First-principles data

OH-terminated 4H-SiC(0001) (one OH per surface Si atom), surface O atom (bonded to Si, and to Hf of the adsorbate; 0.1 Å above the adsorbate-free surface's top heavy atom) beside reacted Hf(NMe2)4 (turned into C8H25HfN4 (with H from the slab, on O)), coverage 1.02 per nm² by r²SCAN on r²SCAN+rVV10 geometries (remark: an idealized termination; other products may be lower) => Q_Bader of O (ground state) -1.51 e, q_Bader(O) with the core hole (hole charge included) -0.88 e
dimolybdenum carbide in Pbcn, No. 60, interstitial H (H_i) diffusion, no tunneling, in the slowest direction, along [100] by RPBE + harmonic transition-state theory on rescaled r²SCAN geometries and vibrations (remark: not checked against measurements) => log10 diffusivity (m²/s, T = 100 °C) -20.7, log10 diffusivity (m²/s, T = 400 °C) -14.1, log10 diffusivity (m²/s, T = 800 °C) -11.2, effective activation energy of diffusivity, −k_B d(ln D)/d(1/T), at 400 °C 1.07 eV, log10 of the diffusion pre-exponential factor D_0 (m²/s) at 400 °C -6.1